Calculated properties

Within PBEsol, the (010) face of silica (Pna21) (14.1 Å slab) is found to have a conduction band minimum below the vacuum level of 4.2 eV. As measured, SiO2 (amorphous) has an electron affinity of 0.9 eV (298 K).
corundum-type gallium oxide was studied in HSE06@PBE, where its computed energy band gap equals 4.4 eV. As measured, Ga2O3 (R-3c) has a band gap of 5.1 eV (α, corundum).
Within PBEsol, Cu2InAlO4 (P-3m1) (remark: doubtful) is found to have a hole eff. mass (directional harmonic avg.) of 3.166 m₀, a c12 of 85.74 GPa, a c13 of 111.4 GPa, a Poisson's ratio (Voigt–Reuss–Hill average) of 0.357 and a longitudinal sound speed in the polycrystalline material of 6.055 km/s.
orthorhombic ZnGeN2 (Pna21) was studied in HSE06@PBE, where its computed direct band gap equals 3.260 eV. In experiments on it, the band gap is 3.3 eV (approximate value).
A (110)-oriented film of tantalum (roughly 9 Å in thickness, outermost Ta sites occupied by Nb) was studied in PBEsol, where its E_vac − EF equals 4.9 eV.
Within PBEsol, the (0001) face of Cu3Sn (P63/mmc) (6.4 Å slab) is found to have an E_vac − EF of 4.6 eV.
Within WC, the V_Cd^0 defect (site 1 of 6) in Cd6S3Se2Te (P3m1) (calculated in a cell of 36 atoms) (remark: doubtful: the moment doesn't fit the electron count, so bands are partly filled on this k-mesh) is found to have a net spin magnetic moment per cell of 0.570 μB and a maximum site-projected spin moment of 0.059 μB.
Within LDA, bcc iron (Im-3m) is found to have a DOS near EF (about ±0.4 eV) of 0.994 states/eV per atom, a near-EF spin polarization of 32.52 % and a maximum site-projected spin moment of 2.196 μB. As measured, it has an ordered moment of 2.2 μB (for Fe, polarized neutron diffraction).
The As_Si defect (site 9 of 9) in GeSi9 (R3m) (1 of 36 replaced) was studied in GFN1-xTB (tight binding), where its computed largest spacing between adjacent energy levels near the Fermi level equals 0.344 eV and its computed occupied-unoccupied gap equals 0.000 eV.
Within GFN1-xTB (tight binding), the Sb_S defect (next to 3 W) in WNbS2Se2 (P3m1) (1 of 8 replaced) is found to have a DOS near EF (about ±0.4 eV) of 0.584 states/eV per atom.
Within LDA, CrMoN2 (Pmm2) (remark: doubtful) is found to have a computed energy band gap of 0.0 eV.
Within PBEsol, the (11-20) face of geikielite (magnesium titanate) (7.6 Å slab) is found to have a computed direct band gap of 2.782 eV. In experiments on bulk MgTiO3 (R-3), the band gap is 3.7 eV (298 K).